LiV2O5 (space group Pnma) by r²SCAN+U -> bulk modulus B_0 74 GPa
AgCuZrSe3 (space group No. 11) by r²SCAN -> theoretical band-gap energy 0.43 eV